First-principles data

Task: estimate the ωB97X-D3(BJ) result for gaseous FeBr (name: iron monobromide) (remark: a ground state's spin is unsure).
Answer: Fe-Br distance 2.329 Å